{"compound": "Al₂MgO₄ spinel", "space_group": "No. 227", "system": "Co interstitial", "method": "r2SCAN", "remark": "a lower state may be missing", "local moment on the Co atom (charge +4, in its PAW sphere) [μB]": 0.84, "local moment on the Co atom (charge +2, in its PAW sphere) [μB]": 2.61, "local moment on the Co atom (charge +1, in its PAW sphere) [μB]": 1.86, "local moment on the Co atom (charge 0, in its PAW sphere) [μB]": 1.04}